* HCOOH* → COOH* + H* on Ir(211) precovered with 1.6 hfac nm⁻², 1.82 nm² cell, hfac: hexafluoroacetylacetonate: rev-vdW-DF2 (remark: this method missed its lab check on clean surfaces' barriers; the barrier may be too high, as the path starts above the reactants' lowest state; the path may rise further; any barrier to entering the layer is left out; only an estimate, as no saddle converged) E_TS relative to the gas-phase reactant -0.89 eV
* HCOOH(a) → HCO(a) + OH(a) on Ru(0001) precovered with 4.9 × 10¹⁴ C2H5/cm², surface cell area 1.02 nm²: rev-vdW-DF2 (remark: this method missed its lab check on clean surfaces' barriers; the layer has a lower arrangement that the search missed; the search may have missed a lower arrangement of the layer; any barrier to entering the layer is left out) E_TS relative to the gas-phase reactant -0.39 eV
* BH3* → BH2* + H* on acac-precovered Mo(321) (1.8 acac/nm²), 1.67 nm² cell, acac: acetylacetonate: optB88-vdW//rev-vdW-DF2 (remark: the same calculation in rev-vdW-DF2 missed its lab check on clean surfaces' barriers; the layer has a lower arrangement that the search missed; any barrier to entering the layer is left out) E_TS relative to the gas-phase reactant -2.72 eV
* reaction Al(iPr-amd)(CH3)2* → Al(CH3)2* + iPr-amd* on Al-terminated Ni2Al3(10-11), iPr-amd: N,N'-diisopropylacetamidinate: RPBE//rev-vdW-DF2 (remark: the saddle has no imaginary mode on a rigid slab; the barrier may be far too high, as the path may not begin at the reactant's lowest pose; the saddle is mainly another motion than the bond's breaking) E_TS relative to the gas-phase reactant 0.82 eV
* elementary step SiH2Cl2* → SiH2Cl* + Cl* on the Si termination of TaSi2(10-12) at 6.5 nm⁻² I precoverage, surface cell area 1.53 nm²: rev-vdW-DF2 (remark: this method missed its lab check on clean surfaces' barriers; the layer rearranges into a higher form than its reference, and a lower one may exist; the search may have missed a lower arrangement of the layer) E_TS relative to the gas-phase reactant 1.61 eV
* Si3H8* → SiH3SiH2SiH2* + H* on Si-terminated PtSi(011) (b < a < c) with 5.1 F nm⁻² preadsorbed, surface cell area 1.58 nm²: RPBE//rev-vdW-DF2 (remark: any barrier to entering the layer is left out) E_TS relative to the gas-phase reactant 1.24 eV
* decomposition of surface-bound RhF6 to surface-bound RhF5 and F on Si-terminated MnP-type RhSi(011) (b < a < c) bearing a Cl precoverage of 7.6 per nm², surface cell area 1.58 nm²: r2SCAN+rVV10//rev-vdW-DF2 (remark: the same calculation in rev-vdW-DF2 missed its lab check on clean surfaces' barriers; the layer rearranges into a higher form than its reference, and a lower one may exist; any barrier to entering the layer is left out) E_TS relative to the gas-phase reactant -4.80 eV
* reaction AlH(CH3)2* → AlH(CH3)* + CH3* on Al/Ir-terminated IrAl(110) precovered with 9.8 F per nm², surface cell area 1.02 nm²: rev-vdW-DF2 (remark: this method missed its lab check on clean surfaces' barriers; the layer has a lower arrangement that the search missed; the saddle has no imaginary mode on a rigid slab; the surface itself rearranges; the layer rearranges into a higher form than its reference, and a lower one may exist; the search may have missed a lower arrangement of the layer; may include a further rebuilding of the surface) E_TS relative to the gas-phase reactant -3.88 eV
* reaction Rh(Me-amd)(CO)2* → Rh(Me-amd)(CO)* + CO* on Rh(111) precovered with 7.6 CO per nm², 1.57 nm² cell, Me-amd: N,N'-dimethylacetamidinate: rev-vdW-DF2 (remark: this method missed its lab check on clean surfaces' barriers; any barrier to entering the layer is left out) E_TS relative to the gas-phase reactant -2.50 eV
* the reaction Ni(CH2CHCH2)(Cp)* → Ni(CH2CCH2)(Cp)* + H* on Ni-terminated δ-Ni2Si(100) (axes b < a < c) precovered with 22.9 Ni per nm², 1.05 nm² cell: RPBE//rev-vdW-DF2 (remark: the program warned about an electronic state) E_TS relative to the gas-phase reactant -0.50 eV, transition-state energy relative to that on the clean surface, both referenced to the gas phase -0.89 eV
* decomposition of adsorbed SiHCl3 to adsorbed SiHCl2 and adsorbed Cl on silicon-terminated tetragonal WSi2(112) with 8.0 preadsorbed chlorine atoms per square nanometer, surface cell area 1.24 nm²: r2SCAN+rVV10//rev-vdW-DF2 (remark: the same calculation in rev-vdW-DF2 missed its lab check on clean surfaces' barriers; the layer has a lower arrangement that the search missed; the surface itself rearranges; counts from the reactant's rearranged layer; the top may be too high, as its layer is in a higher form than the reactant's; may include a further rebuilding of the surface) E_TS relative to the gas-phase reactant 3.57 eV, transition-state energy relative to that on the clean surface, both referenced to the gas phase 3.36 eV
* step SiH2I2* → SiH2I* + I* on O-precovered CsCl-type RuSi(110) (Ru/Si termination, 12.3 O nm⁻²), surface cell area 0.97 nm²: RPBE//rev-vdW-DF2 (remark: the layer has a lower arrangement that the search missed; the surface itself rearranges; counts from the reactant's rearranged layer; the search may have missed a lower arrangement of the layer; may include a further rebuilding of the surface) E_TS relative to the gas-phase reactant 2.38 eV
* decomposition Al(N(CH3)2)3(a) → Al(N(CH3)2)2(a) + N(CH3)2(a) on pre-covered Al-terminated RuAl(100), 11.2 F nm⁻², surface cell area 1.61 nm²: optB88-vdW//rev-vdW-DF2 (remark: the same calculation in rev-vdW-DF2 missed its lab check on clean surfaces' barriers; the barrier may be too high, as the path starts above the reactants' lowest state; the layer rearranges into a higher form than its reference, and a lower one may exist; the search may have missed a lower arrangement of the layer; any barrier to entering the layer is left out) E_TS relative to the gas-phase reactant -2.22 eV
* elementary step MoOCl4* → MoCl4* + O* on the Si termination of Mo3Si(110) at 17.7 nm⁻² Mo precoverage, surface cell area 1.35 nm²: r2SCAN+rVV10//rev-vdW-DF2 (remark: the same calculation in rev-vdW-DF2 missed its lab check on clean surfaces' barriers; the saddle has no imaginary mode on a rigid slab; a reactant or product has no intact minimum) E_TS relative to the gas-phase reactant -8.46 eV, transition-state energy relative to that on the clean surface, both referenced to the gas phase -5.24 eV
* NH3* dissociation to NH2* and H* on the Al/Co-terminated CoAl(110) surface at a preadsorbed AlCl coverage of 6.6 nm⁻², surface cell area 0.91 nm²: RPBE//rev-vdW-DF2 (remark: any barrier to entering the layer is left out) E_TS relative to the gas-phase reactant 0.95 eV
* the reaction Co(CH2CHCH2)(CO)3* → Co(CH2CHCH2)(CO)2* + CO* on Co/Si-terminated CoSi(100) precovered with 6.4 Cl per nm², 1.56 nm² cell: r2SCAN+rVV10//rev-vdW-DF2 (remark: the same calculation in rev-vdW-DF2 missed its lab check on clean surfaces' barriers; the barrier may be too high, as the path starts above the reactants' lowest state; the saddle has no imaginary mode on a rigid slab; the surface itself rearranges; the energy of spin polarization is rev-vdW-DF2's; the layer rearranges into a higher form than its reference, and a lower one may exist; the slab's lower magnetic state isn't used) E_TS relative to the gas-phase reactant 0.22 eV
* elementary reaction MoO2Br2* → MoOBr2* + O* on Si-terminated MoSi2(112) (tetragonal phase) at a preadsorbed Si coverage of 16.9 nm⁻², surface cell area 1.24 nm²: rev-vdW-DF2 (remark: this method missed its lab check on clean surfaces' barriers; the layer has a lower arrangement that the search missed; the barrier may be too high, as the path starts above the reactants' lowest state; the surface itself rearranges; counts from the reactant's rearranged layer; the top may be too high, as its layer is in a higher form than the reactant's) E_TS relative to the gas-phase reactant -2.00 eV, transition-state energy relative to that on the clean surface, both referenced to the gas phase 0.76 eV
* the reaction Al(CH3)2Cl* → Al(CH3)2* + Cl* on Al-terminated Al3Ti(110) precovered with 8.6 Br per nm², 1.4 nm² cell: rev-vdW-DF2 (remark: this method missed its lab check on clean surfaces' barriers; the layer has a lower arrangement that the search missed; the surface itself rearranges; counts from the reactant's rearranged layer; the top may be too high, as its layer is in a higher form than the reactant's; may include a further rebuilding of the surface) E_TS relative to the gas-phase reactant 1.10 eV
* Al(CH3)3(a) → Al(CH3)2(a) + CH3(a) on Al-terminated Al3Ta(110) with 8.6 adsorbed CH3O per nm², surface cell area 1.4 nm²: rev-vdW-DF2 (remark: this method missed its lab check on clean surfaces' barriers; the layer has a lower arrangement that the search missed; the saddle has no imaginary mode on a rigid slab; the surface itself rearranges; the layer rearranges into a higher form than its reference, and a lower one may exist; getting through the layer probably has a higher barrier) E_TS relative to the gas-phase reactant 1.60 eV
* reaction HCl* → Cl* + H* on Si-terminated NbSi2(10-12) precovered with 13.7 F per nm², surface cell area 1.53 nm²: rev-vdW-DF2 (remark: this method missed its lab check on clean surfaces' barriers; the surface itself rearranges; the layer rearranges into a higher form than its reference, and a lower one may exist; may include a further rebuilding of the surface; any barrier to entering the layer is left out) E_TS relative to the gas-phase reactant 0.12 eV
* surface reaction TiF4(ad) → TiF3(ad) + F(ad) on the Si termination of C54-TiSi2(111) in the presence of 5.9 preadsorbed I atoms per nm², surface cell area 1.36 nm²: RPBE//rev-vdW-DF2 (remark: the layer has a lower arrangement that the search missed; the surface itself rearranges; a lower path, on which other bonds change too, may exist; DFT didn't follow the whole path) E_TS relative to the gas-phase reactant 3.34 eV, transition-state energy relative to that on the clean surface, both referenced to the gas phase 2.66 eV
* reaction Cu(P(CH3)3)(Cp)* → Cu(P(CH3)3)* + (Cp)* on Al-terminated θ-CuAl2(001) precovered with 16.4 H per nm², surface cell area 1.83 nm²: r2SCAN+rVV10//rev-vdW-DF2 (remark: the same calculation in rev-vdW-DF2 missed its lab check on clean surfaces' barriers; the saddle has no imaginary mode on a rigid slab; the surface itself rearranges; may include a further rebuilding of the surface; any barrier to entering the layer is left out) E_TS relative to the gas-phase reactant -0.86 eV
* reaction AlH3(N(CH3)3)* → AlH2(N(CH3)3)* + H* on Al-terminated γ-TiAl(110) precovered with 7.3 Br per nm², surface cell area 1.37 nm²: RPBE//rev-vdW-DF2 (remark: the layer has a lower arrangement that the search missed; the surface itself rearranges; counts from the reactant's rearranged layer; the top may be too high, as its layer is in a higher form than the reactant's; may include a further rebuilding of the surface; any barrier to entering the layer is left out) E_TS relative to the gas-phase reactant -0.48 eV